DFT results

## hexagonal La₂O₃ (P3̄m1), argon in an interstitial position
r²SCAN results
nearest-neighbour Ar–O distance, charge state 0: 2.58 angstrom

## zircon (ZrSiO₄), argon in an interstitial position
HSE06 results
remark: this charge state isn't settled
nearest-neighbour Ar–O distance, charge state 0: 2.32 angstrom
nearest-neighbour Ar–O distance, charge state -1: 2.36 angstrom
nearest-neighbour Ar–O distance, charge state -2: 2.35 angstrom

## monoclinic ZrO2 (P21/c), interstitial Ar
HSE06 results
nearest-neighbour Ar–O distance, charge state +2: 2.49 angstrom
nearest-neighbour Ar–O distance, charge state 0: 2.36 angstrom
nearest-neighbour Ar–O distance, charge state -1: 2.40 angstrom

## Si2ON2 (Cmc21), interstitial Ar
r²SCAN results
remark: this charge state isn't settled
nearest-neighbour Ar–O distance, charge state -2: 2.53 angstrom